Computed values

When Au4NiY (space group F-43m) (on the lattice of YPdAu4) is calculated with DFT-HSE06, the theoretical electronic band gap is 0.00 eV. We ran MS1 on Al3In2As4Sb (space group Imm2) and found that its theoretical direct gap E_g,dir is 1.072 eV. We ran r2SCAN-L on Al6CuAgCo2 (space group P3m1) and found that its average volume per atom is 14.7 A^3/atom. We ran DFT (LDA) on NiPdPt2Co2 (space group P4mm) (+0.75% biaxial strain in the (001) plane) and found that its electronic density of states near the Fermi level (within about 0.2 eV) is 1.205 states/eV per atom, its degree of spin polarisation around E_F is -54.54 % and its highest spin magnetic moment among all atomic sites is 1.863 μ_B. When ZnCdPb2O2S2 (space group P3m1) is calculated with rVV10, the lowest optical-branch frequency at the BZ center (negative for an imaginary mode) is 30.98 cm^-1. We ran PET-OMat-S (machine-learned potential) on FeLuSi (space group Cmcm) and found that its bulk elastic modulus is 116 GPa. We ran DFT-r2SCAN on ZrTaFe7 (space group Cm) and found that its net magnetic moment μ is 1.58 μB per atom. When SrNiBr6 (space group R-3) is calculated with DFT-PBEsol, the formation energy per atom is -1.00 eV per atom.